First-principles data

With r2SCAN meta-GGA, we obtain for ZnIn3AsTe4 in P1 a ΔH_f of -0.5 eV atom⁻¹. Calculations on CdClI in P2_1/m, #11 ([001] axis strained uniaxially by +2.4%) with rev-vdW-DF2 yield a hole effective mass (harmonic mean over directions) of 0.680 m_e, an E(ε) − E(0) of 1.901 meV per atom and a σ (uniaxial, tension positive) of 0.809 GPa.